Ba5Mg4In4 in P-1, neutral H interstitial, 26-atom cell, from the pure elements; vdW-DF-cx (remark: doubtful: it includes the strain energy of another functional's geometry); energy of formation -0.93 eV
Hf₂WSi₃C₆ in P3m1, neutral C antisite on the Si site (CSi) (site 2 of 3), 36-atom cell, chemical potentials of the pure elements; DFT-HSE06 (remark: doubtful: it includes the strain energy of another functional's geometry); energy of formation 5.21 eV